Within r2SCAN+rVV10 with HSE06 band edges, the BeSe(110)/PbTi3O7(001) heterojunction, lattice match 4 is found to have a valence band offset of the film with respect to the substrate of 1.60 eV and a conduction band offset of the film with respect to the substrate of 1.65 eV.
Within r2SCAN+rVV10, TiNiSn(110) grown on ZnGa2O4(110) is found to have a work of separation of 2.50 J m⁻², a minimum atom–atom distance between film and substrate of 1.82 Å and an interface dipole of -0.858 eV.